DFT results

4H-silicon carbide, boron substituting for carbon, 4H polytype, quasi-cubic C site, q = 0, spin moment 1 μB, defect density 1e20 cm⁻³ by PBEsol (partly with r²SCAN force constants) + T-matrix and Boltzmann transport (remark: the same calculation in r2SCAN missed its lab check; leaves out scattering by the defect's spin or reorientation; rough, as its electronic state depends on the k-points; the force constants are rough; sensitive to a small gap between the defect's levels) => mean phonon-defect scattering rate from the mass change alone (2 THz) 0.00015 ns⁻¹, mean phonon-defect scattering rate from the mass change alone (3 THz) 0.00075 ns⁻¹, mean phonon-defect scattering rate from the mass change alone (4 THz) 0.0024 ns⁻¹, mean phonon-defect scattering rate from the mass change alone (6 THz) 0.014 ns⁻¹, mean phonon-defect scattering rate from the mass change alone (8 THz) 0.061 ns⁻¹, mean phonon-defect scattering rate from the mass change alone (12 THz) 0.073 ns⁻¹